CCSD(T) with measured sublimation enthalpies predicts that the reaction NiCp(NO)(g) + 1/2 (CH3)3CNH2(g) → Ni(s) + 9/4 C2H4(g) + 3/2 HCN(g) + CO(g) has an enthalpy change of the reaction at 298 K of 1.19 eV.

r2SCAN-D4//ωB97X-D3(BJ) gives the gas-phase protolysis MoCp2Cl2 + HI → MoCpCl2I + CpH (remark: the same calculation in ωB97M-V missed its lab check on activation energies) an enthalpy of the transition state at 298 K relative to the separated reactants for step 2 of 2 on the triplet pathway of 112.3 kJ/mol.

DFT (r2SCAN) gives oxygen vacancy near the HfSiO₄/Si(001) interface (0.8 Å into the amorphous HfSiO4 from interface 1, the upper (001) face of Si against HfSiO4, at a site bonded to 2 Si, Fermi level at the VBM of Si, against O2 molecules) (remark: one site in one model; a nearby site is lower; a lower state of another sort isn't counted; a lower structure may be missing; not checked against measurements) an E_f (q = +2) of 6.44 eV.

r2SCAN+rVV10 gives the band of the Si-H stretch of SiH bonded to two Si and Sn (one mode per cell) at the reacting site after the step H* + H* → H2(g) (at neighbouring atoms of two dimers in one row (Si-H and Sn-H)) on Si(001)-(2×1):H surface (simulation cell of 2.4 nm²) (remark: not checked against measurements; the product may have lower forms) an IR intensity per cell from the dynamic dipole normal to the surface of 17 km/mol.

DFT (r2SCAN) predicts that a Ta-on-Hf substitution neighboring a Ba-on-Hf substitution in baddeleyite-type HfO₂ (spin magnetic moments of 0 and 1 μB in charge states +1 and 0, respectively) (remark: one charge is never the lowest (negative U); the carrier changes its orbital on the way; from an extrapolated curve; such barriers missed their lab check, and real ones can be far lower) has a classical electron-capture energy barrier from the crossing of the configuration-coordinate curves, initial charge +1 of 0.02 eV and a Marcus barrier for electron capture in charge state +1 of 0.00 eV.

RPBE ΔSCF on r2SCAN+rVV10 geometries gives a surface Co atom (bonded to H and 9 Co, and to C of the adsorbate; level with the adsorbate-free surface's top heavy atom) beside intact adsorbed CoCp2 on pristine Co(0001) (coverage 1.19 × 10¹⁴ cm⁻²) (remark: its lab check passed, but had no case like this; partly dissociated, with a bond stretched by over 18%; at best metastable, as a reacted form is lower; about the mean of a spin-split line) a Co 2p3/2 core-level shift with respect to the substrate line of -0.12 eV.

rev-vdW-DF2 predicts that an ordered monolayer of the phosphonic acid C10H6F17O3P (R-PO(OH)2 → RPO3H* + ½ H2, R = 1H,1H,2H,2H-perfluorodecyl) on bare Rh(111) (2.3 molecules per nm², 1 per cell) (remark: this kind of calculation missed its lab check; such tilts were far too large) has a tilt angle of the tails relative to the surface normal of 50 degrees.

DFT (r2SCAN) gives an ordered alloy with Sn on 1 of 16 Ge sites in Ge in Fd-3m (neutral Ge15Sn cell of symmetry F-43m, in shear on (111) along [11-2], other stresses relaxed) (remark: on a k-mesh that may miss the band edges) a calculated band gap at 38.5% shear strain (highest occupied to lowest unoccupied level, zero if the dopant adds carriers) of 0.00 eV.

r2SCAN+rVV10 predicts that a surface Ta atom (bonded to 5 N, and to O of the adsorbate; 0.6 Å below the adsorbate-free surface's top heavy atom) beside intact adsorbed AlMe2(OiPr) on TaN(100) (cubic, clean, distorted) (coverage 0.65 × 10¹⁴ cm⁻²) (remark: the thin slab distorts; the surface is metastable, as it has a lower form) has a min. Ta-N bond distance of 2.24 angstrom, a max. Ta-N bond distance of 2.35 angstrom and a substrate–adsorbate bond distance d(Ta–O) of 2.14 angstrom.

B3LYP-D4/C-PCM predicts that the first intermediate on the reaction path for Si–O cleavage by H₂PO₄⁻(aq) in SiO₂ modeled as the Si(OSiH₃)(OH)₂-OH cluster (3 further explicit waters, etchant at 1 mol/L, associative path; at this point: adduct) has a distance between the central Si and the leaving O of 1.691 angstrom.

harmonic transition-state theory on r2SCAN+rVV10//rev-vdW-DF2 gives Al(CH₃)Cl₂* → AlCl₂* + CH₃* on Al/Ru-terminated RuAl(110) (remark: the same calculation in rev-vdW-DF2 missed its lab check on barriers; the slab's lower magnetic state isn't used) a log₁₀ of the forward rate constant kf (s⁻¹) at 200 °C of 9.4, a log₁₀ of the forward rate constant kf (s⁻¹) at 300 °C of 9.9, a log₁₀ of the forward rate constant kf (s⁻¹) at 400 °C of 10.2, a log10 of the reverse rate constant in s⁻¹ at 300 °C, per site at unit coverages of 9.9 and a reactive sticking coefficient at 300 °C (log10) of 0.0.

DFT (r2SCAN) gives antipolar orthorhombic (Pbca) HfO2 with N on 3.12% of the anion sites and H on 3.12% of the anion sites (variable-cell relaxation to zero stress, Hf₃₂O₆₀N₂H₂ supercell) (remark: not checked against measurements) a calculated electronic band gap (counting any defect levels) of 4.2 eV.

DFT (r2SCAN) predicts that a vanadium-on-Al substitution in Ru₂Al₃ in I4/mmm (most favorable crystallographically distinct site, rich conditions limited only by the pure elements or spontaneous vacancies, no other intermetallics or compounds included) (remark: not checked against measurements) has a defect formation energy of dissolved V, Ru-rich chemical potentials, bulk V reference of -0.92 eV and a defect formation energy of dissolved V, Al-rich chemical potentials, bulk V reference of 0.35 eV.

DFT (r2SCAN) predicts that one impact of a neutral 25 eV Ar atom on WS₂ (monolayer) (incident along the normal, aimed at a point 0.1 Å from the highest W atom, on a line that passes 1.77 Å from S at the top and 1.80 Å from S at the top, slab at 0 K, at the moment of the greatest force on the projectile) (remark: not checked against measurements; one trajectory, not a mean) has a potential energy referenced to the undisturbed surface and a distant projectile of 18.36 eV.

HSE06 on r2SCAN geometries gives a Zn atom (bonded to 4 O; 3.71 Å from the defect) at an O vacancy holding one H (charge -1; as H on metal; the missing O was bonded to 3 In and 1 Zn; nearest metals In at 2.1 Å, In at 2.1 Å, In at 2.4 Å, Zn at 2.4 Å and Zn at 3.0 Å) in InGaZnO₄ in the amorphous state (remark: such values missed their lab check; a learned potential made the glass; it may ionize in a larger cell; metals trap two of the electrons, and in HSE06 such forms are almost never as stable as charge +1) a ⁶⁷Zn NMR quadrupolar coupling parameter C_Q of 23.7 MHz.

RPBE//rev-vdW-DF2 predicts that the reaction Hacac* → acac* + H* on Al/Cu-terminated θ-CuAl2(101) (Hacac: acetylacetone (enol), acac: acetylacetonate) (remark: not checked against measurements) has a reaction energy at infinite separation of the adsorbed species of -1.35 eV.

DFT (r2SCAN) gives a Cu-on-Ga substitution neighboring a B-on-Ga substitution in GaAs (charge state 0) (remark: the ground state's spin is unsure) a Bader charge of one As atom 1.1 Å from the defect center of -0.44 e, an average Bader charge of 2 As atoms 2.9 Å from the defect center of -0.53 e, an As QTAIM charge (single atom, 3.1 Å from the defect centre, lower-valued of 2 site types there) of -0.60 e, a q_Bader(As) for one atom 3.1 Å from the defect center (higher of 2 distinct values at this distance) of -0.53 e, an average Bader charge of 3 Ga atoms 3.3 Å from the defect center of 0.65 e and a Bader charge of one Ga atom 3.4 Å from the defect center of 0.65 e.

binary-encounter-Bethe (BEB) theory on G0W0 levels//ωB97X-D3(BJ) gives gaseous SbOCl (name: chlorooxoantimony) (remark: not checked against measurements) a total EI cross section (100 eV) of 9.01 Å², a total EI cross section (200 eV) of 7.03 Å², a total EI cross section (500 eV) of 4.06 Å² and a total EI cross section (1000 eV) of 2.44 Å².

HSE06-D3(BJ) on r2SCAN+rVV10 geometries predicts that a vertically stacked bilayer of ZrSSe over HfSe₂ (ZrSSe ordered S-Zr-Se from below) at the midway point between AbC AcB and AbC BaC stacking (anion positions in capital letters, lowest plane first, strained to remove the lattice mismatch) (remark: not checked against measurements; sensitive to the layer spacing, which this method didn't relax) has a stacking energy with respect to AbC AcB of 18.87 meV per unit cell.

r2SCAN-D4//ωB97X-D3(BJ) predicts that the reaction of Rh(CH₂CHCH₂)₃ with HBr to form Rh(CH₂CHCH₂)₂Br and CH₃CHCH₂ in the gas phase (remark: the same calculation in ωB97M-V missed its lab check on transition metals' reaction enthalpies) has a ΔH of reaction at 298 K of -64.9 kJ/mol.

DFT (r2SCAN) predicts that a Zn atom (bonded to 4 O; 2.85 Å from the defect) at an O vacancy (charge +2; the missing O was bonded to 1 In, 1 Ga and 2 Zn; nearest metals Zn at 2.6 Å, In at 2.6 Å, Ga at 2.7 Å, Zn at 2.8 Å and Ga at 3.2 Å) in amorphous In-Ga-Zn oxide (In:Ga:Zn = 1:1:4) (remark: such values missed their lab check; a learned potential made the glass) has a ⁶⁷Zn NMR quadrupolar coupling parameter C_Q of -24.0 MHz and a quadrupolar asymmetry parameter ηQ of 0.67.

hybrid DFT (HSE06) predicts that a Zr-on-Si substitution neighboring a S-on-O substitution in alpha-quartz SiO₂ in P3₂21 (minimum-energy configuration at every charge state) (remark: depends on the cell's size; not checked against measurements) has a V_rel (q = +2, EF = VBM) of 12.5 Å3, a defect relaxation volume in charge state +2 at EF = E_CBM of 46.2 Å3, a strain derivative of the defect formation energy, dE_f/dε, for biaxial tension in the (001) plane, q = +2, EF at the VBM of -94 meV/%, a lowest slope of formation energy vs. tensile strain among defect orientations, uniaxial stress along [100], charge +2, Fermi level at the valence band maximum of -162 meV/% and a strain coefficient of the formation energy (tension positive) for uniaxial loading along [100] with free lateral relaxation, most positive over orientations, charge +2, Fermi level at EV of 37 meV/%.

r2SCAN + T-matrix and Boltzmann transport gives Co at an interstitial site in 3C-SiC (1E20 defects/cc, defect charge -1, free-carrier scattering off) (remark: this method missed its lab check on dopants that give free carriers; the defect's scattering is probably a little low; may not be converged in the phonon mesh) a phonon thermal conductivity at 300 K including only the defect's force-constant perturbation and not its mass of 363 W/(m K).

r2SCAN+rVV10 predicts that pristine rutile SnO₂(110) after adsorption of 4.7 HF/nm² (cell area 1.29 nm²) (remark: sensitive to the slab's thickness) has a Q_Bader (mean) of added H bound to 1 O of 0.66 e and a d_H-O (avg.), added H bound to 1 O of 0.992 angstrom.

RPBE//rev-vdW-DF2 predicts that the reaction Mo(N(CH3)2)4* → Mo(N(CH3)2)3* + N(CH3)2* on Mo(321) precovered with 5.4 CH3 per nm² (A = 1.67 nm²) (remark: the layer rearranges into a higher form than its reference, and a lower one may exist; the search may have missed a lower arrangement of the layer) has a transition-state energy referenced to the vapour-phase reactant of 2.29 eV.

harmonic transition-state theory on rev-vdW-DF2 gives the reaction IrCp(CO)2* → IrCp(CO)* + CO* on Ir(211) precovered with 7.7 O per nm² (A = 1.82 nm²) (remark: this method missed its lab check on clean surfaces' barriers; an adsorbed state may be short-lived; may be too fast, as any rise to the separated fragments isn't counted) a log₁₀ of the forward rate constant kf (s⁻¹) at 200 °C of 11.8, a log₁₀ of the forward rate constant kf (s⁻¹) at 300 °C of 11.8 and a log₁₀ of the forward rate constant kf (s⁻¹) at 400 °C of 11.8.

r2SCAN+rVV10 gives the reaction Sb(CH3)3(g) → Sb(CH3)2* + CH3* (dissociative adsorption; Sb(CH3)2 goes to the As atom and CH3 to the In atom) at two bonded surface atoms (bare In and bare As) on clean InAs (110) (surface supercell of 1.57 nm²) a ΔE_ZPE of the intrinsic activation barrier (adsorbed state → TS) of -0.06 eV, a change in the transition-state energy on including ZPE, versus separated reactants of -0.01 eV, a ZPE correction to the adsorption energy of the unreacted adsorbed state of 0.05 eV and a change in the product's energy relative to the separated reactants on including ZPE of 0.01 eV.

hybrid DFT (HSE06) gives a near-interface Si dangling bond with three Si back-bonds at HfO₂/Si(001) (0.7 Å into the Si from interface 2, the lower (001) face of Si against HfO2, total charge 0, reaction: among the atoms of Si-H + HCl, a step that breaks Si-H, O-H and Hf-Cl and forms Si-Cl, Hf-Cl, Hf-H and H-H) (remark: one path at one site in one model; a more direct path may be much lower; not checked against measurements) an activation energy of the forward reaction of 1.60 eV and a back-reaction barrier, Eb,rev of 1.73 eV.

TASK on r2SCAN geometries predicts that yttrium-doped β-Ga₂O₃ (C2/m) at a doping level of 6.3×10²⁰ cm⁻³ (1.67% of the gallium sites) (ordered array of neutral impurities, 6 nearest-neighbor O, pure host's r2SCAN lattice, spin-orbit coupling neglected) (remark: not checked against measurements) has a ΔE_VBM (doped minus undoped, host cores aligned) of -0.007 eV, a remaining spectral weight at the top of the valence band of 98 %, a percentage contribution of yttrium to the valence band maximum (VBM) of 0.2 %, a change in CBM energy due to doping, with the host atom cores as reference of 0.060 eV, a spectral weight retained by the conduction band edge of 97 % and a proportion of the CBM wavefunction residing on Y of 0.3 %.

DFT (LDA) predicts that layered hexagonal (held flat) AlN with Mg on 25% of the cation sites and Hf on 25% of the cation sites, with the dopants confined to every second basal plane (variable-cell relaxation to zero stress, Al₂₄Mg₁₂Hf₁₂N₄₈ supercell) (remark: not checked against measurements) has an a of 3.467 angstrom and a lattice parameter c of 4.308 angstrom.

rev-vdW-DF2 gives an ordered monolayer of the amine C12H27N (R-NH2 → RNH2*, R = dodecyl) on bare rutile TiO2(110) (5.23 molecules per nm², 2 per cell) (remark: this kind of calculation missed its lab check; sensitive to the slab's thickness; such tilts were far too large; not every molecule is bonded to the surface) an avg. tail tilt vs. surface normal of 24.5 degrees.

DFT (r2SCAN) predicts that substitutional Rh in Ag in Fm-3m (remark: not checked against measurements) has a solution energy of Rh relative to bulk Rh of 0.58 eV.